Calculated properties

| Formula | Space group | System | Method | Remark | Frequency of the lowest phonon-scattering resonance, sharp or broad, determined from scattering phase shifts [THz] |
|---|---|---|---|---|---|
| Si | - | tantalum substitutional (Ta(Si)), charge-neutral, 1 unpaired spin | r²SCAN + T-matrix | not checked against measurements; leaves out scattering by the defect's spin or reorientation; rough, as its electronic state depends on the k-points; sensitive to a small gap between the defect's levels | 1.9 |
| beta-Ga2O3 | C2/m | potassium substitutional on gallium (K(Ga)), octahedrally coordinated Ga site, q = -2 | HSE06 (partly with r²SCAN force constants) + T-matrix | not checked against measurements; the defect's scattering is probably a little low; a charged defect's resonance can depend on the cell's size | 2.9 |
| MgO | - | phosphorus substitutional on oxygen (P(O)), charge-neutral, 1 unpaired spin | HSE06 (partly with r²SCAN force constants) + T-matrix | not checked against measurements; leaves out scattering by the defect's spin or reorientation; the change in the bonds probably reaches beyond the atoms calculated | 5.8 |
| rutile O2Sn | P4_2/mnm | oxygen vacancies, in the q = +2 charge state | HSE06 (partly with r²SCAN force constants) + T-matrix | not checked against measurements; the defect's scattering is probably a little low; a charged defect's resonance can depend on the cell's size; a lower structure may have been missed; this charge state may not be the stable one | 3.5 |